Simulation summary

r²SCAN predicts that La5NiGe2 [Pbam] has an unscreened Drude plasma frequency ħω_p of 1.77 eV, a lowest unscreened intraband plasma energy over electric-field directions of 1.08 eV, an energy of the lowest-lying plasmon of 12.54 eV, a percentage of solar radiation absorbed by an opaque slab of 46 %, a light transmittance τ_v of a 10 nm layer of 27 % and a spectral width of the indefinite-permittivity range of 0.00 eV.

r²SCAN gives Ti2V2Zn [I4/mmm] a second-order elastic constant C11 of 163 GPa, a second-order elastic constant C12 of 86.4 GPa, a second-order elastic constant C13 of 84.9 GPa, a second-order elastic constant C33 of 156 GPa, a second-order elastic constant C44 of 56.1 GPa and a second-order elastic constant C66 of 67.3 GPa.